Cs2MnO3 [C2/m] by r²SCAN -> magnetic moment per atom 0.00 Bohr magnetons per atom
tetragonal ZrMn2Si2 [I4/mmm] by r²SCAN -> crystal density 5.90 g/cm^3, energy above the convex hull of competing phases -2 meV/atom, cohesive energy 4.92 eV/atom, density of states at the Fermi level 0.41 per eV per atom
BaAgAs [P63/mmc] by DD-RSH-CAM with spin-orbit coupling -> computed Eg 0.57 eV
trigonal Rb3GdF6 [P-3m1] by r²SCAN -> cell volume per atom 19.5 Å³ per atom
orthorhombic LaCrSe3 [Pnma] by r²SCAN+rVV10 -> largest atomic magnetic moment 2.89 μB, Js 0.00 T, energy gain of the FM state over the most stable alternative spin configuration -4 meV per magnetic atom
CeMnO3 perovskite [Pnma] by r²SCAN -> magnetic moment per atom 1.00 Bohr magnetons per atom
rhombohedral Pa8Ni6Sn [R-3] by r²SCAN -> bulk modulus K 112 GPa
cubic PbAcNi2O6 [Fm-3m] by r²SCAN -> largest atomic magnetic moment 0.94 μB, Js 0.20 T, spin polarization ratio at the Fermi energy (absolute value) 36 %, energy gain of the FM state over the most stable alternative spin configuration 42 meV per magnetic atom
Li4Sc2MgB2 [P-6m2] by r²SCAN -> largest atomic magnetic moment 0.11 μB, Js 0.04 T, spin polarization ratio at the Fermi energy (absolute value) 7 %, energy gain of the FM state over the most stable alternative spin configuration 4 meV per magnetic atom
rhombohedral TaNSe [R-3m] by r²SCAN+rVV10 -> computed difference between the minimum direct gap and the fundamental band gap of the freestanding monolayer 0.13 eV, ionisation energy of a free-standing layer 5.48 eV, ΔE_vac across an isolated layer 0.00 eV, computed Eg(monolayer) − Eg(bulk) 0.09 eV, net magnetic moment per unit area of a freestanding monolayer 0 μB per nm²
orthorhombic SbSI [Pnma] by HSE -> computed smallest direct gap 2.47 eV; vs measured: smallest direct gap 1.88 eV (paraelectric, along c, 298 K, E parallel to c, absorption edge)
Th2Ru2Sn [Cmmm], no spin by r²SCAN -> bulk modulus K 109 GPa
HgAlCrS4 [Imma] by r²SCAN -> magnetic moment per atom 0.00 Bohr magnetons per atom
cubic Cs3Sb [Pm-3m] by r²SCAN -> formation energy from the elements -0.36 eV/atom
rhombohedral NiTe [R3m] by r²SCAN -> magnetic moment per atom 0.00 Bohr magnetons per atom
trigonal CsLaTe2Cl [P-3m1] by r²SCAN+rVV10 -> cell volume per atom 42.5 Å³ per atom